Calculated properties

We ran ωB97X-D3(BJ) on the homogeneous gas-phase step Sb(N(CH₃)₂)3 + Cl ⟶ HCl + Sb(CH₃NCH₂)(N(CH₃)₂)2 and found that its reacting C-H bond length in reactant 1 is 1.11 angstrom, its Mayer bond order in reactant 1 of the C–H bond involved in the reaction is 0.95, its Hirshfeld charge of Sb in the first reactant is 0.45 e and its first-reactant Hirshfeld net charge on the reacting C is -0.08 e.

We ran HSE06 ΔSCF on r2SCAN+rVV10 geometries on a Ti atom (in C6H18N3O3Ti; bonded to 3 N, and to O of the surface) of the adsorbed product of the step O-Ti(NMe2)3* + O3 → O-Ti(NMe2)2(NMeCH2-OOOH)* (earlier: Ti(NMe2)4 binds at O-H and loses NMe2 as HNMe2) on hydroxylated anatase TiO2(001), with 4.7 terminal OH per nm² (coverage 0.78 per nm²) (remark: its lab check passed, but had no case like this; the real surface's full reconstruction is left out; its calibration, in a metal, may not carry over; the product may have lower forms; less sure for a transition metal in a compound) and found that its Ti 2p3/2 core-level binding energy (CLBE, from the surface's pre-adsorption vacuum level, aligned to one measured peak) is 461.44 eV.

We ran DD-PBE0 on HSE06 geometries on the Ca_Hf–N_O pair in monoclinic hafnium oxide (charge +2, spin 1/2, on the O site with 3 Hf at a mean 2.08 Å, about C1 symmetry, nucleus: N with 2 O at 1.35 to 1.36 Å, 2 Hf at 2.38 to 2.60 Å and 1 Ca at 2.49 Å, part of the defect and with the most spin) and found that its isotropic hyperfine parameter A_iso of ¹⁴N is 38.3 MHz, its ¹⁴N anisotropic hyperfine constant b (A∥ = a + 2b) is 38.4 MHz, its ¹⁴N quadrupole coupling constant e²qQ/h is 4.97 MHz and its net spin within the atom's Voronoi cell is 0.620 electrons.

We ran r2SCAN on the Al_Si–P_Si pair in 3C-silicon carbide (3C polytype, charge state 0, point group Cs) and found that its mean separation of the defect's phosphorus atom from 4 neighbouring carbon atoms is 1.818 angstrom and its net integrated spin magnetization is 0 Bohr magnetons.